We ran r2SCAN on the recoil ejection of TiO from the surface of TiN(100) in which 11.2 N per nm² have been replaced by O, from an initially bare slab (outward normal recoil on the TiO moiety as a whole, bridging ligands shared with neighbours included, surface coordination 4 Ti-O/3 O-Ti, Ti 0.88 Å down from the highest atom, 0.71 nm² surface cell, 0 K) and found that its mean d_Ti-O to the surface prior to the kick is 2.17 Å, its mean d_O-Ti to the surface prior to the kick is 2.12 Å, its Ti–O distance inside the group before the recoil kick is 2.06 Å, its initial net Bader charge of the group is 0.09 e, its pre-kick Bader charge of the kicked Ti is 1.43 e and its mean Bader charge ⟨q_O⟩ of its bonding partners before the recoil is -1.42 e.